Simulation summary

## CsBaF3 [Pnma]
r²SCAN+rVV10 results
ρ: 4.51 g/cm^3
energy relative to competing phases: 67 meV atom⁻¹
E_coh: 4.77 eV per atom

## CuKrBr [P4/nmm, tetragonal]
r²SCAN+D4 results
ρ: 4.28 g/cm^3
energy relative to competing phases: 47 meV atom⁻¹

## B2 LiMg [Pm-3m]
r²SCAN+rVV10 results
ρ: 1.29 g/cm^3
energy relative to competing phases: -8 meV atom⁻¹
E_coh: 1.77 eV per atom
electronic density of states at the Fermi level N(E_F): 0.39 per eV per atom

## LaThN2 [P63/mmc, hexagonal]
r2SCAN meta-GGA results
ρ: 9.21 g/cm^3
energy relative to competing phases: 27 meV atom⁻¹
E_coh: 6.53 eV per atom
electronic density of states at the Fermi level N(E_F): 0.37 per eV per atom

## TlSbO2 [C2/c]
r²SCAN+rVV10 results
ρ: 7.47 g/cm^3
E_coh: 3.93 eV per atom

## K2NiF6 [Fm-3m, cubic]
r²SCAN+U results
ρ: 3.21 g/cm^3
energy relative to competing phases: -106 meV atom⁻¹

## LiBa2CaBiI4 [Cmc21, orthorhombic]
r2SCAN meta-GGA results
ρ: 4.94 g/cm^3
energy relative to competing phases: 64 meV atom⁻¹
E_coh: 3.32 eV per atom

## CoCuGa3 [P-3m1, trigonal]
r2SCAN meta-GGA results
ρ: 7.89 g/cm^3
energy relative to competing phases: -17 meV atom⁻¹
E_coh: 3.62 eV per atom
electronic density of states at the Fermi level N(E_F): 0.27 per eV per atom

## monoclinic ScOF [P21/c]
r2SCAN meta-GGA results
ρ: 3.88 g/cm^3
energy relative to competing phases: -28 meV atom⁻¹
E_coh: 6.64 eV per atom

## CsPb2F5 [I4/mmm, tetragonal]
r2SCAN meta-GGA results
ρ: 6.89 g/cm^3
energy relative to competing phases: 15 meV atom⁻¹
E_coh: 3.98 eV per atom

## Na3Tb3ThCl16 [C2, monoclinic]
r2SCAN meta-GGA results
ρ: 3.91 g/cm^3
energy relative to competing phases: 31 meV atom⁻¹

## α-PtO2 [P-3m1, trigonal]
r²SCAN+D4 results
ρ: 10.84 g/cm^3
energy relative to competing phases: 64 meV atom⁻¹
expt.: density = 10.2 g/cm³

## Dy2TeO6 [P321, trigonal]
r2SCAN meta-GGA results
ρ: 7.44 g/cm^3
energy relative to competing phases: 17 meV atom⁻¹

## stishovite (SiO2) [P42/mnm, tetragonal]
r²SCAN+rVV10 results
ρ: 4.29 g/cm^3
E_coh: 6.47 eV per atom
expt.: density = 4.29 g/cm³ (stishovite, from X-ray cell), cohesive energy = 1809.7 kJ/mol (stishovite, 298 K, enthalpy of atomisation from thermochemical data)

## Cu4BrCl3 [P-43m]
r²SCAN+rVV10 results
ρ: 4.65 g/cm^3
energy relative to competing phases: 56 meV atom⁻¹
E_coh: 3.25 eV per atom

## NaLaO2 [R-3m, rhombohedral]
r2SCAN meta-GGA results
ρ: 5.02 g/cm^3
energy relative to competing phases: 50 meV atom⁻¹
E_coh: 5.51 eV per atom

## InTiO2(AsO4) [P-1, triclinic]
r2SCAN meta-GGA results
ρ: 4.84 g/cm^3
energy relative to competing phases: 72 meV atom⁻¹
E_coh: 5.10 eV per atom

## ThPd3Al2 [P6/mmm, hexagonal]
r2SCAN meta-GGA results
ρ: 9.32 g/cm^3
energy relative to competing phases: 108 meV atom⁻¹
E_coh: 5.05 eV per atom
electronic density of states at the Fermi level N(E_F): 0.63 per eV per atom

## Mg2Zr3 [P-3m1]
r2SCAN meta-GGA results
ρ: 4.61 g/cm^3
energy relative to competing phases: 64 meV atom⁻¹
E_coh: 4.05 eV per atom
electronic density of states at the Fermi level N(E_F): 0.93 per eV per atom

## La2TeBr2 [P-3m1, trigonal]
vdW-DF3-opt2 results
ρ: 5.57 g/cm^3
electronic density of states at the Fermi level N(E_F): 0.575 per eV per atom

## GdIrSn [P-62m]
r2SCAN meta-GGA results
ρ: 12.09 g/cm^3
energy relative to competing phases: -52 meV atom⁻¹
E_coh: 5.67 eV per atom
electronic density of states at the Fermi level N(E_F): 0.54 per eV per atom

## Te3I [C2/m]
rev-vdW-DF2 results
ρ: 6.04 g/cm^3
energy relative to competing phases: 81 meV atom⁻¹
electronic density of states at the Fermi level N(E_F): 0.50 per eV per atom

## LaPdGa3 [I4mm, tetragonal]
r2SCAN meta-GGA results
ρ: 7.54 g/cm^3
energy relative to competing phases: 19 meV atom⁻¹
E_coh: 4.11 eV per atom
electronic density of states at the Fermi level N(E_F): 0.41 per eV per atom

## Zn3PI3 [Pm, monoclinic]
r²SCAN+rVV10 results
ρ: 4.93 g/cm^3
energy relative to competing phases: -4 meV atom⁻¹
E_coh: 2.39 eV per atom
expt.: Zn3PI3 (disordered defect zincblende, F-43m): density = 4.87 g/cm³

## ThPt5 [P6/mmm, hexagonal]
r²SCAN+rVV10 results
ρ: 18.33 g/cm^3
E_coh: 7.02 eV per atom
electronic density of states at the Fermi level N(E_F): 0.76 per eV per atom

## BaS2 [C2/c, monoclinic]
r²SCAN+rVV10 results
ρ: 3.82 g/cm^3
E_coh: 4.48 eV per atom
expt.: density = 3.84 g/cm³ (YbS2 type, single crystal, X-ray density, X-ray diffraction)

## SrLaCuO4 [I4mm, tetragonal]
r2SCAN meta-GGA results
ρ: 6.41 g/cm^3
E_coh: 5.50 eV per atom

## LuCoSn [Pnma, orthorhombic]
r2SCAN meta-GGA results
ρ: 9.84 g/cm^3
energy relative to competing phases: 5 meV atom⁻¹
E_coh: 4.55 eV per atom
electronic density of states at the Fermi level N(E_F): 0.57 per eV per atom

## Ca2ZnTeO6 [P21/c]
r2SCAN meta-GGA results
ρ: 5.21 g/cm^3
energy relative to competing phases: 35 meV atom⁻¹
E_coh: 4.74 eV per atom

## half-Heusler LuPdSb [F-43m]
r²SCAN+rVV10 results
ρ: 9.95 g/cm^3
energy relative to competing phases: -157 meV atom⁻¹
E_coh: 5.11 eV per atom

## Zr4Pt4Ga2SbHTe [P1, triclinic], spin-restricted
r2SCAN meta-GGA results
ρ: 10.07 g/cm^3
E_coh: 5.42 eV per atom

## UNiC2 [P4/nmm, tetragonal]
r2SCAN meta-GGA results
ρ: 11.85 g/cm^3
energy relative to competing phases: 20 meV atom⁻¹
E_coh: 6.54 eV per atom
electronic density of states at the Fermi level N(E_F): 0.28 per eV per atom